Computed values

## orthorhombic SrPt [Cmcm]
r²SCAN results
stiffness matrix element C11: 72.6 GPa
stiffness matrix element C12: 37.8 GPa
stiffness matrix element C13: 34.2 GPa
stiffness matrix element C22: 92.3 GPa
stiffness matrix element C23: 51.7 GPa
stiffness matrix element C33: 86.0 GPa

## cubic NbCoIrZn [F-43m]
r²SCAN results
stiffness matrix element C11: 271 GPa
stiffness matrix element C12: 191 GPa
stiffness matrix element C44: 117 GPa

## Gd3Cu4Ge4 [Immm]
r²SCAN results
stiffness matrix element C11: 199 GPa
stiffness matrix element C12: 71.5 GPa
stiffness matrix element C13: 52.5 GPa
stiffness matrix element C22: 180 GPa
stiffness matrix element C23: 49.4 GPa
stiffness matrix element C33: 207 GPa

## orthorhombic LaMgRuIn3 [Pmma]
r²SCAN results
stiffness matrix element C44: 44.3 GPa
stiffness matrix element C55: 45.0 GPa
stiffness matrix element C66: 58.5 GPa

## La7Ir4Pd [Cm]
r²SCAN results
stiffness matrix element C46: 1.1 GPa

## CaUMo4O16 [P2/c]
r²SCAN results
stiffness matrix element C44: 55.2 GPa
stiffness matrix element C55: 31.0 GPa
stiffness matrix element C66: 14.0 GPa
stiffness matrix element C15: -0.2 GPa
stiffness matrix element C25: -2.3 GPa
stiffness matrix element C35: 5.5 GPa

## orthorhombic Ba2Ga3Si [Fmmm]
r²SCAN results
stiffness matrix element C11: 113 GPa
stiffness matrix element C12: 17.1 GPa
stiffness matrix element C13: 21.0 GPa
stiffness matrix element C22: 88.2 GPa
stiffness matrix element C23: 17.5 GPa
stiffness matrix element C33: 115 GPa

## rhombohedral barium hexafluorogermanate [R-3]
r²SCAN results
stiffness matrix element C15: -2.0 GPa

## monoclinic C17H11ClO2 [P21]
r2SCAN+rVV10 results
stiffness matrix element C44: 5.7 GPa
stiffness matrix element C55: 3.8 GPa
stiffness matrix element C66: 4.2 GPa
stiffness matrix element C15: -1.6 GPa
stiffness matrix element C25: 0.4 GPa
stiffness matrix element C35: 4.7 GPa

## orthorhombic Pd3Se [Cmcm]
r²SCAN results
stiffness matrix element C11: 206 GPa
stiffness matrix element C12: 151 GPa
stiffness matrix element C13: 102 GPa
stiffness matrix element C22: 213 GPa
stiffness matrix element C23: 102 GPa
stiffness matrix element C33: 90.3 GPa

## Pd5Ag2Au2 [P-1]
r²SCAN results
stiffness matrix element C11: 233 GPa
stiffness matrix element C12: 111 GPa
stiffness matrix element C13: 127 GPa
stiffness matrix element C22: 242 GPa
stiffness matrix element C23: 120 GPa
stiffness matrix element C33: 220 GPa

## triclinic C12H14N4O3 [P-1]
r2SCAN+rVV10 results
stiffness matrix element C24: 0.2 GPa
stiffness matrix element C25: 0.4 GPa
stiffness matrix element C26: 2.3 GPa
stiffness matrix element C34: -2.0 GPa
stiffness matrix element C35: 1.2 GPa
stiffness matrix element C36: 1.1 GPa

## monoclinic Ca5Pt2 [C2/c]
r²SCAN results
stiffness matrix element C44: 25.6 GPa
stiffness matrix element C55: 24.9 GPa
stiffness matrix element C66: 14.5 GPa
stiffness matrix element C15: 0.7 GPa
stiffness matrix element C25: -3.1 GPa
stiffness matrix element C35: -2.6 GPa

## Sc3Mg2Hf [P4/mmm]
r²SCAN results
stiffness matrix element C11: 119 GPa
stiffness matrix element C12: 8.7 GPa
stiffness matrix element C13: 48.6 GPa
stiffness matrix element C33: 74.7 GPa
stiffness matrix element C44: 61.6 GPa
stiffness matrix element C66: 19.2 GPa

## triclinic C9H10N4O [P-1]
r2SCAN+rVV10 results
stiffness matrix element C24: 0.6 GPa
stiffness matrix element C25: -1.4 GPa
stiffness matrix element C26: -2.4 GPa
stiffness matrix element C34: 2.4 GPa
stiffness matrix element C35: -12.0 GPa
stiffness matrix element C36: -4.2 GPa

## tetragonal Sr3Ag2In [P4/mmm]
r²SCAN results
stiffness matrix element C11: 47.8 GPa
stiffness matrix element C12: 22.2 GPa
stiffness matrix element C13: 22.4 GPa
stiffness matrix element C33: 49.7 GPa
stiffness matrix element C44: 18.7 GPa
stiffness matrix element C66: 19.8 GPa